Holes in SrGeTeO6 (P312) was studied in r2SCAN with spin–orbit coupling (remark: The holes are so heavy that they may hop rather than move in bands, which the calculation assumes), where its Seebeck coefficient at 600 K (doping 1e+18 per cm³) equals 880 μV/K, its Seebeck coefficient at 600 K (doping 1e+19 per cm³) equals 682 μV/K, its Seebeck coefficient at 600 K (doping 1e+20 per cm³) equals 483 μV/K and its Seebeck coefficient at 600 K (doping 1e+21 per cm³) equals 285 μV/K.
Within r2SCAN with spin–orbit coupling, CB electrons in Ca2ZnN2 (I4/mmm, #139) (remark: The undoped crystal's own electrons and holes change the coefficient by 10 μV/K or more up to 10¹⁹ per cm³ at 900 K, and the second set's often at heavier doping and lower temperature too. Those values hang on the gap, and on giving electrons and holes the same relaxation time. r2SCAN usually makes a gap too narrow. HSE06 gives these bands a gap of 1.63 eV) is found to have a Seebeck coefficient at 600 K (doping 1e+18 per cm³) of -723 μV/K, a Seebeck coefficient at 600 K (doping 1e+19 per cm³) of -526 μV/K, a Seebeck coefficient at 600 K (doping 1e+20 per cm³) of -328 μV/K and a Seebeck coefficient at 600 K (doping 1e+21 per cm³) of -133 μV/K.
CB electrons in Na2B2O4(OH)4·6H2O (P-1, #2) was studied in r2SCAN with spin–orbit coupling, where its Seebeck coefficient at 600 K (doping 1e+18 per cm³) equals -693 μV/K, its Seebeck coefficient at 600 K (doping 1e+19 per cm³) equals -495 μV/K, its Seebeck coefficient at 600 K (doping 1e+20 per cm³) equals -298 μV/K and its Seebeck coefficient at 600 K (doping 1e+21 per cm³) equals -114 μV/K.
CB electrons in ordered SnSe0.25S0.75 (Pm, #6) was studied in HSE06 with spin–orbit coupling, where its Seebeck coefficient at 600 K (doping 1e+18 per cm³) equals -485 μV/K, its Seebeck coefficient at 600 K (doping 1e+19 per cm³) equals -292 μV/K, its Seebeck coefficient at 600 K (doping 1e+20 per cm³) equals -138 μV/K and its Seebeck coefficient at 600 K (doping 1e+21 per cm³) equals -78 μV/K.
CB electrons in Y4N2Te2Se (C2/m, #12) was studied in HSE06 with spin–orbit coupling, where its Seebeck coefficient at 600 K (doping 1e+18 per cm³) equals -632 μV/K, its Seebeck coefficient at 600 K (doping 1e+19 per cm³) equals -434 μV/K, its Seebeck coefficient at 600 K (doping 1e+20 per cm³) equals -241 μV/K and its Seebeck coefficient at 600 K (doping 1e+21 per cm³) equals -55 μV/K.
Within r2SCAN with spin–orbit coupling, free holes in Ti2Sn (P63/mmc, #194) (remark: The undoped crystal's own electrons and holes change the coefficient by 10 μV/K or more up to 10²¹ per cm³ at 300 K, up to 10²¹ at 600 K and up to 10²¹ at 900 K, and the second set's often at heavier doping and lower temperature too. Those values hang on the overlap, and on giving electrons and holes the same relaxation time. HSE06 gives these bands no gap) is found to have a Seebeck coefficient at 600 K (doping 1e+18 per cm³) of 8 μV/K, a Seebeck coefficient at 600 K (doping 1e+19 per cm³) of 9 μV/K, a Seebeck coefficient at 600 K (doping 1e+20 per cm³) of 14 μV/K and a Seebeck coefficient at 600 K (doping 1e+21 per cm³) of 54 μV/K.
CB electrons in InGa2AlO6 (C2/c, #15) was studied in r2SCAN with spin–orbit coupling, where its Seebeck coefficient at 600 K (doping 1e+18 per cm³) equals -424 μV/K, its Seebeck coefficient at 600 K (doping 1e+19 per cm³) equals -232 μV/K and its Seebeck coefficient at 600 K (doping 1e+20 per cm³) equals -81 μV/K.
Holes in ZnSiO3 (Ibam) was studied in r2SCAN with spin–orbit coupling (remark: The holes are so heavy that they may hop rather than move in bands, which the calculation assumes), where its Seebeck coefficient at 600 K (doping 1e+18 per cm³) equals 867 μV/K, its Seebeck coefficient at 600 K (doping 1e+19 per cm³) equals 669 μV/K, its Seebeck coefficient at 600 K (doping 1e+20 per cm³) equals 471 μV/K and its Seebeck coefficient at 600 K (doping 1e+21 per cm³) equals 275 μV/K.
CB electrons in fluorite-type strontium chloride (Fm-3m, #225) was studied in HSE06 with spin–orbit coupling, where its Seebeck coefficient at 600 K (doping 1e+18 per cm³) equals -535 μV/K, its Seebeck coefficient at 600 K (doping 1e+19 per cm³) equals -345 μV/K, its Seebeck coefficient at 600 K (doping 1e+20 per cm³) equals -197 μV/K and its Seebeck coefficient at 600 K (doping 1e+21 per cm³) equals -89 μV/K.
Free holes in Tl2SiSe3 (P-1, #2) was studied in r2SCAN with spin–orbit coupling, where its Seebeck coefficient at 600 K (doping 1e+18 per cm³) equals 655 μV/K, its Seebeck coefficient at 600 K (doping 1e+19 per cm³) equals 457 μV/K, its Seebeck coefficient at 600 K (doping 1e+20 per cm³) equals 265 μV/K and its Seebeck coefficient at 600 K (doping 1e+21 per cm³) equals 99 μV/K.
CB electrons in As2SO6 (P21212, #18) was studied in HSE06 with spin–orbit coupling, where its Seebeck coefficient at 600 K (doping 1e+18 per cm³) equals -755 μV/K, its Seebeck coefficient at 600 K (doping 1e+19 per cm³) equals -557 μV/K, its Seebeck coefficient at 600 K (doping 1e+20 per cm³) equals -361 μV/K and its Seebeck coefficient at 600 K (doping 1e+21 per cm³) equals -181 μV/K.
Within HSE06 with spin–orbit coupling, CB electrons in wulfenite (lead molybdate) is found to have a Seebeck coefficient at 600 K (doping 1e+18 per cm³) of -716 μV/K, a Seebeck coefficient at 600 K (doping 1e+19 per cm³) of -518 μV/K, a Seebeck coefficient at 600 K (doping 1e+20 per cm³) of -319 μV/K and a Seebeck coefficient at 600 K (doping 1e+21 per cm³) of -124 μV/K.
Electrons in AgInTeS4 (Imma) was studied in HSE06 with spin–orbit coupling, where its Seebeck coefficient at 600 K (doping 1e+18 per cm³) equals -503 μV/K, its Seebeck coefficient at 600 K (doping 1e+19 per cm³) equals -308 μV/K, its Seebeck coefficient at 600 K (doping 1e+20 per cm³) equals -137 μV/K and its Seebeck coefficient at 600 K (doping 1e+21 per cm³) equals -37 μV/K.
Within HSE06 with spin–orbit coupling, free holes in barium yttrium oxide (BaY2O4) (Pnma, #62) is found to have a Seebeck coefficient at 600 K (doping 1e+18 per cm³) of 766 μV/K, a Seebeck coefficient at 600 K (doping 1e+19 per cm³) of 568 μV/K, a Seebeck coefficient at 600 K (doping 1e+20 per cm³) of 370 μV/K and a Seebeck coefficient at 600 K (doping 1e+21 per cm³) of 180 μV/K.
Within r2SCAN with spin–orbit coupling, CB electrons in B20 cobalt monosilicide (P213, #198) (remark: The undoped crystal's own electrons and holes change the coefficient by 10 μV/K or more up to 10²⁰ per cm³ at 300 K, up to 10²¹ at 600 K and up to 10²¹ at 900 K, and the second set's often at heavier doping and lower temperature too. Those values, of which some even have their sign reversed, hang on the overlap, and on giving electrons and holes the same relaxation time. HSE06 gives these bands no gap) is found to have a Seebeck coefficient at 600 K (doping 1e+18 per cm³) of -7 μV/K, a Seebeck coefficient at 600 K (doping 1e+19 per cm³) of -8 μV/K, a Seebeck coefficient at 600 K (doping 1e+20 per cm³) of -16 μV/K and a Seebeck coefficient at 600 K (doping 1e+21 per cm³) of -67 μV/K.
Holes in CsCuO (Cmcm) was studied in HSE06 with spin–orbit coupling, where its Seebeck coefficient at 600 K (doping 1e+18 per cm³) equals 685 μV/K, its Seebeck coefficient at 600 K (doping 1e+19 per cm³) equals 487 μV/K, its Seebeck coefficient at 600 K (doping 1e+20 per cm³) equals 293 μV/K and its Seebeck coefficient at 600 K (doping 1e+21 per cm³) equals 118 μV/K.